Simulation summary

Compound	Space group	Theory	Calculated minimum direct energy gap [eV]	Harmonic mean of the directional hole effective masses [m₀]
cubic RbKNaSb	F-43m	HSE06	1.274	0.348